Simulation summary

When CoTeI in Pmmn is calculated with rVV10, the E_f is -0.3 eV per atom.
We ran SevenNet-0 (machine-learned potential) on CsNa2CuS2 in I4/mmm and found that its E_f is -0.9 eV per atom.
We ran MS-PBEl on rhombohedral Pd6Te5S in #155 (remark: doubtful: it includes the strain energy of another functional's geometry) and found that its E_f is -0.3 eV per atom.
When orthorhombic In4AlPSb4 in #44 is calculated with MACE-MPA-0 (machine-learned potential), the E_f is -0.1 eV per atom.